Calculated properties

Q: What does r2SCAN+rVV10 give for lithium bismuth sulfide (LiBiS₂) (P-3m1)?
A: The calculated VBM–CBM gap is 1.25 eV.

Task: estimate the r²SCAN result for Ga₆Zn₂Rh₇Co₄Ge (P4/mmm).
Answer: E_form -0.47 eV per atom

Task: estimate the r²SCAN result for PbZrS3 (Pnma).
Answer: net spin moment 0.00 μB per atom

Task: estimate the r2SCAN+D4 result for V₃CsSe₂S (P2₁/m).
Answer: E_form -1.07 eV per atom

Q: What does r²SCAN give for Ti5NiSb3 (P63/mcm)?
A: The volume is 17.3 Å³/atom.

Task: estimate the r²SCAN result for the (10-13) surface of Co2NiGa3 (P-3m1).
Answer: work function φ 4.76 eV

Q: What does HSE give for silver copper oxide (AgCuO₂) (C2/m)?
A: The calculated VBM–CBM gap is 1.11 eV.

Q: What does r²SCAN give for bismuth phosphate (Cmcm)?
A: The density is 5.89 g/cm3, the ΔE vs. competing phases is 68 meV per atom and the cohesive energy Ec is 4.86 eV per atom.
When BiPO4 (P21/m) is measured, the density is 6.323 g/cm³.